Calculated properties

With HSEsol, we obtain for ordered In₀.₅Ga₀.₂₅Al₀.₂₅P (Cm, no. 8) (ε_biax = -3% in the (001) plane, all other strains zero) a calculated lowest direct bandgap of 2.138 eV. Calculations on WS₂ (P6₃/mmc, no. 194) ((0001) in-plane biaxial strain of +1%) with LDA yield an E_strained − E_unstrained of 3.260 meV/atom and a ⟨σ∥⟩ (tension positive) of 3.034 GPa.